Calculated properties

Crystal, Functional, Remark, Activation barrier from the adsorbed reactant [eV]
surface reaction CH2OH_ads → CHOH_ads + H_ads on single-crystal Mo(321), r2SCAN+rVV10//rev-vdW-DF2, the same calculation in rev-vdW-DF2 missed its lab check, 0.77